Simulation summary

| compound | space group | case | method | remark | result |
|---|---|---|---|---|---|
| diamond (C) | - | $\mathrm{Li_{C}}$, charge 0, spin 3/2, about C3v symmetry, nucleus: C with 3 C at 1.49 Å and 1 Li at 1.78 Å, 2.93 Å from the atom with the most spin, mean of 3 alike | PBEsol on HSE06 geometries | - | isotropic ¹³C hyperfine coupling constant 24.5 MHz; b(¹³C) (where A∥ = a + 2b) 16.0 MHz; spin-up minus spin-down electron count in the atom's Voronoi cell 0.396 electrons |
| 4H-SiC | P6$_3$mc | $\mathrm{Sc_{Si}}$–$\mathrm{P_{C}}$ center, 4H polytype, charge +1, spin 1/2, on the quasi-cubic site of C and the quasi-cubic site of Si, about Cs symmetry, nucleus: C with 3 Si at 1.86 to 1.91 Å and 1 Sc at 2.14 Å, with the most spin | DD-PBE0 on HSE06 geometries | - | isotropic ¹³C hyperfine coupling constant 55.8 MHz; b(¹³C) (where A∥ = a + 2b) 50.1 MHz; spin-up minus spin-down electron count in the atom's Voronoi cell 0.524 electrons |
| HfZrO4 | Pc | C on O's site next to F on O's site, polar orthorhombic phase, Hf and Zr in alternate (001) planes, charge 0, spin 1/2, on the O site with 1 Hf and 2 Zr at a mean 2.11 Å and the O site with 2 Hf and 2 Zr at a mean 2.19 Å, about C1 symmetry, nucleus: C with 2 Hf at 2.15 to 2.26 Å and 2 Zr at 2.20 to 2.22 Å, part of the defect and with the most spin | HSE06 hybrid DFT | this charge is never the stable one | isotropic ¹³C hyperfine coupling constant 29.5 MHz; b(¹³C) (where A∥ = a + 2b) 58.1 MHz; spin-up minus spin-down electron count in the atom's Voronoi cell 0.678 electrons; net s-electron spin within the atom's projector augmented-wave sphere 0.016 electrons; PAW-sphere p spin population of the atom 0.338 electrons |
| h-BN | P6$_3$/mmc | $\mathrm{C_{N}}$–$\mathrm{C_{N}}$ center, at the measured lattice, charge +1, spin 1/2, about C2v symmetry, nucleus: C with 3 B at 1.51 to 1.54 Å, part of the defect and with the most spin, mean of 2 alike | r²SCAN on HSE06 geometries | in a test radical the isotropic part was over 25% off the all-electron value | isotropic ¹³C hyperfine coupling constant 40.5 MHz; b(¹³C) (where A∥ = a + 2b) 25.5 MHz |
| m-HfO$_2$ | - | $\mathrm{Ta_{Hf}}$–$\mathrm{C_{O}}$ center, charge -2, spin 1/2, on the O site with 4 Hf at a mean 2.20 Å, about C1 symmetry, nucleus: C with 1 Ta at 2.03 Å and 3 Hf at 2.14 to 2.19 Å, part of the defect, 2.03 Å from the atom with the most spin | r²SCAN on HSE06 geometries | in a test radical the isotropic part was over 25% off the all-electron value | isotropic ¹³C hyperfine coupling constant -11.2 MHz; b(¹³C) (where A∥ = a + 2b) 2.84 MHz |